Simulation summary

| Compound | Case | Theory | Remark | 0 K thermochemical limit for the reaction [eV] |
|---|---|---|---|---|
| formation of [WF5]⁻ together with rearranged [NiPr2]⁺ by electron impact on WF5(NiPr2)(g) | - | PBE0-D3(BJ)//ωB97X-D3(BJ) | not checked against measurements | 5.37 |
| gas-phase ion-pair formation e⁻ + NbF5(NHMe2) → NbF4(NHMe2)⁺ + F⁻ + e⁻ | - | PBE0-D3(BJ)//ωB97X-D3(BJ) | not checked against measurements | 8.98 |
| Nb(vinyl)F4 + e⁻ → NbF4 + C2H3⁻ (gas-phase DEA) | - | CCSD(T)//ωB97X-D3(BJ) | not checked against measurements | 2.10 |
| gas-phase dissociative ionization e⁻ + W(CO)4(NCMe) → W(CO)3(NCMe) + CO⁺ + 2 e⁻ | NCMe: acetonitrile | ωB97M-V//ωB97X-D3(BJ) | not checked against measurements | 16.08 |
| gas-phase dissociative ionization e⁻ + YH(NEtMe)2 → Y(NEtMe)2⁺ (rearranged) + H + 2 e⁻ | - | ωB97M-V//ωB97X-D3(BJ) | not checked against measurements | 7.94 |
| gas-phase dissociative electron attachment e⁻ + Sb(NEtMe)2(OH) → Sb(NEtMe)(OH)⁻ + NEtMe | - | ωB97M-V//ωB97X-D3(BJ) | not checked against measurements | 1.27 |
| the gas-phase dissociative ionization e⁻ + ZrCl4(PH3) → ZrCl4⁺ + PH3 + 2 e⁻ | - | CCSD(T)//ωB97X-D3(BJ) | not checked against measurements | 11.80 |
| gas-phase ion-pair formation e⁻ + MgCp(NCO) → Mg(NCO)⁺ + Cp⁻ + e⁻ | - | CCSD(T)//ωB97X-D3(BJ) | not checked against measurements | 9.64 |
| gas-phase ion-pair formation e⁻ + MgCpPh → MgPh⁺ + Cp⁻ + e⁻ | - | PBE0-D3(BJ)//ωB97X-D3(BJ) | not checked against measurements | 8.39 |
| gas-phase negative ion formation via e⁻ + LaCl2(NiPr2) → LaCl(NiPr2) + Cl⁻ | - | ωB97M-V//ωB97X-D3(BJ) | not checked against measurements | 1.88 |
| gas-phase dissociative ionization e⁻ + Sc(NEtMe)2(OH) → Sc(NEtMe)2 + OH⁺ + 2 e⁻ | - | PBE0-D3(BJ)//ωB97X-D3(BJ) | not checked against measurements | 18.30 |
| process e⁻ + SiF3(hmds)(g) → SiF3(g) + hmds⁺(g, rearranged) + 2 e⁻ | hmds: bis(trimethylsilyl)amido | B2GP-PLYP-D3(BJ)//ωB97X-D3(BJ) | not checked against measurements | 10.94 |
| gas-phase dissociative ionization e⁻ + BMe2(hfac) → BMe(hfac) + CH3⁺ + 2 e⁻ | hfac: hexafluoroacetylacetonato | PBE0-D3(BJ)//ωB97X-D3(BJ) | not checked against measurements | 11.56 |